- SiO2 with an amorphous structure, one HCl molecule, closest guest–host pair H···O at 1.70 Å, in one cell's bottleneck, bounded by a ring of 9 Si plus 9 O and centred 2.51 Å from the nearest atom of the glass without the guest: r2SCAN+rVV10 (remark: a learned potential made the glass) site-to-site jump distance across the barrier 3.7 Å, largest net host-atom displacement for the hop across the barrier 0.2 Å, activation energy for that single hop out of the shallower well (coarser computational settings) 0.13 eV, single-jump Ea from the more stable side (coarser settings) 0.44 eV
- amorphous organosilicate dielectric (SiCOH) averaging 0.67 methyl groups per silicon atom (simulated as Si27C18O45H54), one NO molecule, at the limiting aperture of a single model cell, centered 1.58 Å from the closest atom of the undeformed glass, with a nearest contact of 2.47 Å from diffusant O to network H: r2SCAN+rVV10 (remark: the glass is a bond-switching model; the search can miss sites where the gas takes an electron or reacts) site-to-site jump distance across the barrier 3.6 Å, largest net host-atom displacement for the hop across the barrier 1.3 Å, activation energy for that single hop out of the shallower well (coarser computational settings) 0.01 eV, single-jump Ea from the more stable side (coarser settings) 0.28 eV